Zn4Pt4RhIr3Mg4 (P-43m) was studied in GGA-PBEsol, where its volume per atom equals 14.1 Å³ per atom.
Within r²SCAN, SnCu2 (P63/mmc) is found to have a volume per atom of 15.7 Å³ per atom.
BiPd2Y (Pm-3m) was studied in r²SCAN, where its volume per atom equals 21.2 Å³ per atom.
Cu2LuSi (Cmcm) ((100) plane strained biaxially by +2%) was studied in r²SCAN, where its volume per atom equals 15.8 Å³ per atom.
Within PBE+U, Co3MnGe2O8 (Imma) is found to have a volume per atom of 11.1 Å³ per atom.
Within Stillinger-Weber (force field), Cd6S2Se3Te (Cm) (-1.6% biaxial strain in the (001) plane) is found to have a volume per atom of 27.1 Å³ per atom.
CaNb2S6 (C2/m) (-3% uniaxial strain along [100]) was studied in r²SCAN, where its volume per atom equals 24.3 Å³ per atom.
Within MACE-MPA-0 (machine-learned potential), AuCuSr4As2 (P4/mmm) is found to have a volume per atom of 27.9 Å³ per atom.
Within HSE, Tl4IrS4 (C2/m) is found to have a volume per atom of 22.9 Å³ per atom.
Within vdW-DF2, Co2NbSi (Fm-3m) is found to have a volume per atom of 13.4 Å³ per atom.
Within LDA, fcc Ar (Fm-3m) is found to have a volume per atom of 30.1 Å³ per atom.
Ru4O5 (Cmcm) was studied in r²SCAN, where its volume per atom equals 10.5 Å³ per atom.